Formula  Case  Theory  Remark  Mean CN_eff(Hf)  Mean distance from Hf to its bonded neighbours [angstrom]  Average Bader charge of Hf [e]  Mean Δ(bond vector) far from dopants [angstrom]
a free-standing (110) film of 6 cation layers cut from rutile (P42/mnm) TiO2  2×1 cell, bare, doped with 1 Hf for Ti per 38 Å² cell, dopants in the middle layers  r2SCAN+rVV10  not checked against measurements  5.9  2.044  2.64  0.01
free-standing rutile (P42/mnm) GeO₂(110) slab with 6 cation layers  2×1 cell, bare, doped with 1 Hf for Ge per 36 Å² cell, dopants in the outermost cation layer  r2SCAN+rVV10  not checked against measurements  5.4  2.002  2.58  0.00